Computed values

| formula | case | functional | remark | average cation charge from Bader analysis in cation layer 7 [e] | average cation charge from Bader analysis in cation layer 8 [e] |
|---|---|---|---|---|---|
| a shorted capacitor of wurtzite Al0.67Sc0.33N (0001) between Ti-ended TiN(111) electrodes | 8 cation planes thick, ordered alloy with zigzag chains of the rarer cation, rock-salt TiN strained to fit the film, single domain, with Y in place of all the outermost cations at its top interface, polarized away from the top interface, planes counted from the interface that the polarization points away from | r2SCAN+rVV10 | not checked against measurements; the electrode is strained by up to 5.6% | 2.22 | 1.71 |